First-principles data

Q: What does r²SCAN give for SrCa4MgO6 (space group C2/m)?
A: The average volume per atom is 14 Å³ per atom.

Task: estimate the rev-vdW-DF2 result for Cd3Zn13Au2Se12Te6 (space group P1) (two widely spaced dopants).
Answer: computed largest energy gap near the Fermi level 0.364 eV and computed HOMO-LUMO energy gap ΔEHL 0.000 eV